1. SrMoO4 (P21/c, monoclinic), (001) surface plane, t_film = 3.5 Å: HSE06 electron affinity (EA) 2.2 eV
2. AgInSe2 (Pna21), (010) surface, 17.1 Å film: r²SCAN ionization potential (IP) 5.7 eV
3. Heusler NbNi2Ga, (110) surface plane, t_film = 8.4 Å: MS1 (remark: doubtful: it includes the strain energy of another functional's geometry) specific surface energy 2.0 J/m^2
4. Al2V2O7 (C2/c, monoclinic): MGGAC highest spin magnetic moment among all atomic sites 1.041 μ_B